First-principles data

With r2SCAN, we obtain for an O vacancy near the Al2O3/cation-terminated In0.5Ga0.5As(001) interface (1.0 Å into the amorphous Al2O3 from interface 1, the upper cation-terminated (001) face of In0.5Ga0.5As against Al2O3, total charge +2, reaction: H in the O vacancy + H on a nearby anion → the vacancy + H2) (remark: one path at one site in one model; not checked against measurements) a forward barrier of 0.60 eV, a reverse barrier of 0.32 eV and a reaction energy (final less initial state) of 0.28 eV.